Calculated properties

Calculations on KSc2AsS2 (P-3m1) with r2SCAN+rVV10 yield a density of 3.38 g/cm³, an energy above competing phases of 9 meV/atom and a cohesive energy of 4.99 eV/atom. Calculations on NdSe2 (P21/c) with r2SCAN+rVV10 (remark: 4f moments left out) yield a magnetic moment of 0.00 μB/atom.